Computed values

1. pristine aluminum (111) substrate, surface Al atom (bonded to 9 Al, and to Cl of the adsorbate; 0.2 Å above the adsorbate-free surface's top heavy atom; one of 2 alike) beside intact adsorbed SiH2Cl2, θ = 0.91 nm⁻²: r2SCAN+rVV10 (remark: partly dissociated, with a bond stretched by over 18%; at best metastable, as a reacted form is lower) minimum Al–Al bond length 2.80 Å, maximum Al–Al bond length 2.99 Å, Al(surface)-Cl(adsorbate) bond distance 2.34 Å